{"compound": "FeCoRuGe", "space_group": "P3m1", "system": "P3m1 order with 67% unlike pairs", "method": "DFT-LDA", "theoretical band gap [eV]": 0.00}